Computed values

According to DFT-HSE06, a Cr atom occupying a Hf lattice site in monoclinic hafnia in P2_1/c (charge -1, spin 3/2, about C1 symmetry, nucleus: O with 1 Cr at 1.92 Å and 2 Hf at 2.02 to 2.11 Å, 1.92 Å from the atom with the most spin) has a principal component of A(¹⁷O) with the smallest absolute value of 1.68 MHz, a ¹⁷O principal hyperfine coupling constant (middle by magnitude) of 1.76 MHz, a principal component of A(¹⁷O) with the largest absolute value of 7.20 MHz and a core-polarization contribution to the ¹⁷O isotropic hyperfine coupling constant of 0.22 MHz. At the DFT-HSE06 level, a native Si interstitial in alpha-quartz silicon dioxide in P3_221 (charge +3, spin 1/2, about C1 symmetry, nucleus: O with 2 Si at 1.58 to 1.67 Å, 1.58 Å from the atom with the most spin) (remark: this charge is never the stable one) shows a principal component of A(¹⁷O) with the smallest absolute value of -65.5 MHz, a ¹⁷O principal hyperfine coupling constant (middle by magnitude) of -68.2 MHz, a principal component of A(¹⁷O) with the largest absolute value of -94.1 MHz and a core-polarization contribution to the ¹⁷O isotropic hyperfine coupling constant of 4.54 MHz. At the DFT-HSE06 level, a P atom occupying an O lattice site in alpha-aluminum oxide in R-3c (charge 0, spin 1/2, about C2 symmetry, nucleus: O with 4 Al at 1.85 to 1.95 Å, 2.95 Å from the atom with the most spin, mean of 2 alike) shows a principal component of A(¹⁷O) with the smallest absolute value of -5.41 MHz, a ¹⁷O principal hyperfine coupling constant (middle by magnitude) of -5.44 MHz, a principal component of A(¹⁷O) with the largest absolute value of -12.5 MHz and a core-polarization contribution to the ¹⁷O isotropic hyperfine coupling constant of 1.62 MHz.